DFT results

Crystal, Space group, Case, Theory, Result
Co2Al5, P63/mmc, "V substituting for Al (next to 6 Al and 6 Co), 1 in 20", PBEsol, substitution energy 0.64 eV
monoclinic Pd4Cu3In2, "C2/m, No. 12", "(010) face, 8.1 Å slab", r2SCAN, surface energy 1.40 J/m2